Simulation summary

sapphire (Al₂O₃), carbon incorporated on the aluminum sublattice adjacent to carbon incorporated on the aluminum sublattice, charge -4, C1 symmetry, local vibrational mode: the 4th highest of 5, shared by the defect's C and C by DFT (r2SCAN) → polar angle θ of the displacement relative to c (other C of the two in the defect) 28 degrees
beta-Si₃N₄ (P6₃/m), carbon incorporated on the silicon sublattice adjacent to a hydrogen interstitial defect, charge +1, C1 symmetry, local vibrational mode: the 4th highest of 5, shared by the defect's C and H by DFT (r2SCAN) → polar angle θ of the displacement relative to c (defect C) 14 degrees
wurtzite GaN (P63mc), Li on Ga's site next to Si on Ga's site, charge -1, Cs symmetry, local vibrational mode: the 4th highest of 5 found about its light atoms, in a phonon gap by DFT (r2SCAN) (remark: further local modes may be missing) → polar angle θ of the displacement relative to c (defect Si) 68 degrees